Computed values

a mean-field microkinetic model on r2SCAN+rVV10//rev-vdW-DF2 (worse than guessing on published processes) run on Ir deposition on an Ir(111) substrate by thermal ALD with sequential exposures to IrH(PF3)4 and then NH3, doses: 10 Pa for 2 s then 100 Pa for 10 s, with 5 s purges (remark: this model missed its lab check; self-limited growth; the precursor alone deposits more if its residues can form a compound; growth that counts as self-limited may still rise with the dose) finished: net growth per cycle of iridium at a deposition temperature of 400 °C = 0.47 atoms/nm²
a mean-field microkinetic model on optB88-vdW//rev-vdW-DF2 (worse than guessing on published processes) run on thermally activated ALD of IrSi using IrCl(CO)3/SiH3CH3 cycles on IrSi(011) terminated by silicon (cell edges b < a < c), doses: 10 Pa for 2 s then 100 Pa for 10 s, with 5 s purges (remark: this model missed its lab check; growth from the precursor alone may be false; the model has no sink for the precursor's carbon, so any that stays limits growth; some by-products' volatility is assumed; unlimited, CVD-like growth from an endless supply of gas; the amount may depend on the film's assumed reach) finished: net growth per cycle of iridium at a deposition temperature of 300 °C = 30 atoms/nm², net growth per cycle of silicon at a deposition temperature of 300 °C = 39 atoms/nm²